Task: estimate the HSE06 hybrid DFT result for TlK2InCl4 (space group P2/m).
Answer: density 3.374 g/cm³, mean distance to the nearest neighbour 3.192 Å, lattice constant a 7.851 Å, lattice constant b 4.533 Å, lattice constant c 7.901 Å and β of the conventional cell 109.3 °